DFT (PBEsol) predicts that MgAl4O7 (C2/c) has a computed largest E_g near the Fermi energy of 4.235 eV and a computed energy separation between the highest filled and lowest empty states of 4.235 eV.
HISS predicts that Na8SbSe7 (Cm) (middle pair) has a computed largest E_g near the Fermi energy of 0.698 eV and a computed energy separation between the highest filled and lowest empty states of 0.698 eV.
hybrid DFT (HSE06) gives a Cd dopant on a Tl site (site 2 of 2) in LaScTl2Se4 (P2/m) (1 of 8 replaced) (remark: doubtful: a hybrid seldom loses a moment, so this one has probably kept a false state from its start) a computed largest E_g near the Fermi energy of 1.024 eV, a computed energy separation between the highest filled and lowest empty states of 0.000 eV, a total spin magnetic moment of the cell of 0.000 Bohr magnetons and a maximum site-projected spin moment of 0.000 Bohr magnetons.
hybrid DFT (HSE06) gives a neutral Se antisite on the S site (next to 1 Hg and 3 Zn) in HgZnSSe (Pm) (32-atom simulation cell) a computed largest E_g near the Fermi energy of 1.007 eV and a computed energy separation between the highest filled and lowest empty states of 1.007 eV.